First-principles data

* zinc-blende Ge0.5Si0.5 (space group F-43m, #216), germanium-site nickel (Ni_Ge): r2SCAN with HSE06 band edges (remark: further charges may be stable) no. of unpaired e⁻ (charge 0) 0.00, no. of unpaired e⁻ (charge -1) 1, no. of unpaired e⁻ (charge -2) 0.00
* (010)-oriented double perovskite La2MgRhO6 surface, terminated by 2 O over La: r2SCAN meta-GGA scalar surface stress ½ Tr f (positive if tensile) 0.2 N/m